DFT results

Q: What does vdW-DF-cx give for the (11-20) surface of Sn4MgTe5 [R-3m, no. 166] (8.8 Å film)?
A: The calculated smallest direct gap is 1.077 eV.

Q: What does SCAN+rVV10 give for the (10-11) surface of Ag2CaLi2As2 [R-3m, no. 166] (11.2 Å film)?
A: The calculated smallest direct gap is 0.312 eV.

Q: What does HSE06 give for the (100) surface of Hg3SnSe4 [I-42m, no. 121] (12.5 Å film)?
A: The calculated smallest direct gap is 1.116 eV.

Task: estimate the WC result for the (11-20) surface of Be2MgP2 [P-3m1, no. 164] (9.1 Å film).
Answer: calculated smallest direct gap 1.524 eV

Q: What does PBEsol give for the (10-11) surface of Zn2BaSb2 [P-3m1, no. 164] (10.5 Å film)?
A: The calculated smallest direct gap is 0.450 eV.

Q: What does HSE06 give for MoSTe [Imm2, no. 44]?
A: The calculated smallest direct gap is 1.530 eV.

Task: estimate the HISS result for the (10-10) surface of SrRa2Po3 [P-3m1, no. 164] (8.7 Å film).
Answer: calculated smallest direct gap 1.860 eV

Task: estimate the TASK result for the (001) surface of LaSeO3F [P21/m, no. 11] (13.4 Å film) (remark: doubtful).
Answer: calculated smallest direct gap 5.200 eV

Task: estimate the HSE06 result for the (11-20) surface of Ga3AlAs3Sb [R3m] (8.2 Å film).
Answer: calculated smallest direct gap 1.899 eV

Task: estimate the r²SCAN result for the (001) surface of Li2SnF6 [P42/mnm] (13.8 Å film).
Answer: calculated smallest direct gap 6.259 eV

Task: estimate the WC result for the (11-20) surface of Pb2CdSeTe2 [P3m1] (8.7 Å film).
Answer: calculated smallest direct gap 1.237 eV

Q: What does HSE06 give for a two-dimensional crystal of GeO [Imm2, no. 44] (4 layers)?
A: The calculated smallest direct gap is 3.398 eV and the hole mass (harmonic mean over directions) is 3.111 m_e.

Task: estimate the HSEsol result for the (010) surface of Pb4CaS5 [Immm, no. 71] (8.8 Å film).
Answer: calculated smallest direct gap 1.714 eV

Task: estimate the SOGGA result for the (010) surface of RbNa2H3 [Immm] (9.5 Å film).
Answer: calculated smallest direct gap 3.190 eV

Q: What does LAK give for the (100) surface of CdK2SbH [P21/m, no. 11] (7.1 Å film)?
A: The calculated smallest direct gap is 0.949 eV.

Task: estimate the WC result for a (100) film of Ba2OHI (about 12 Å thick (on the ordered crystal's own axes), with Ca for the outermost Ba).
Answer: calculated smallest direct gap 3.597 eV

Task: estimate the rVV10 result for a two-dimensional crystal of SnZrS3Se [Cm, no. 8] (1 layer) (remark: doubtful: the gap is so narrow that the bands may be crossed or inverted).
Answer: calculated smallest direct gap 0.702 eV

Task: estimate the HSE06 result for the (11-20) surface of In2Al2NP3 [P3m1] (5.8 Å film).
Answer: calculated smallest direct gap 2.026 eV

Q: What does sX-LDA give for the (110) surface of Rb2PtH6 [Fm-3m] (8.9 Å film)?
A: The calculated smallest direct gap is 4.244 eV.

Task: estimate the PBEsol result for the (11-20) surface of ScYCTe [P63mc, no. 186] (7.3 Å film).
Answer: calculated smallest direct gap 1.020 eV

Task: estimate the r²SCAN result for the (010) surface of GaIn4P4As [Imm2, no. 44] (6.2 Å film).
Answer: calculated smallest direct gap 1.030 eV

Q: What does LDA give for the (110) surface of CdSnSb2 [I-42d] (4.6 Å film)?
A: The calculated smallest direct gap is 0.740 eV.

Task: estimate the PBEsol result for the (010) surface of KCaBrI2 [P21/m] (9.2 Å film).
Answer: calculated smallest direct gap 3.896 eV

Task: estimate the r²SCAN result for the (010) surface of Tl2Se5 [C2/m, no. 12] (12.3 Å film).
Answer: calculated smallest direct gap 0.738 eV

Task: estimate the HSE06 result for InRhO3 [Pnma].
Answer: calculated smallest direct gap 2.242 eV

Q: What does HISS give for the (100) surface of PbBiO2F [P21/m] (12.3 Å film)?
A: The calculated smallest direct gap is 4.269 eV.

Task: estimate the r2SCAN+D3(BJ) result for RhInBr6 [C2, no. 5].
Answer: calculated smallest direct gap 1.913 eV

Task: estimate the r2SCAN+D3(BJ) result for GaAs [P42/mnm, no. 136].
Answer: calculated smallest direct gap 1.134 eV
Experiment gives GaAs (zincblende, F-43m) a band gap of 1.43 eV.

Task: estimate the HSE06+D3 result for a two-dimensional crystal of orthorhombic SiAs2 [Pbam, no. 55] (1 layer).
Answer: calculated smallest direct gap 2.105 eV

Q: What does HSE12s give for the (11-20) surface of YbCsS2 [R-3m, no. 166] (7.9 Å film) (remark: 4f levels left out)?
A: The calculated smallest direct gap is 3.380 eV.

Q: What does HSE06 give for the (100) surface of Zn5S4Se [I-4m2, no. 119] (3.8 Å film)?
A: The calculated smallest direct gap is 3.719 eV.

Q: What does HSE06+D3 give for a two-dimensional crystal of GaInS2Se [Cmc21, no. 36] (1 layer)?
A: The calculated smallest direct gap is 3.083 eV.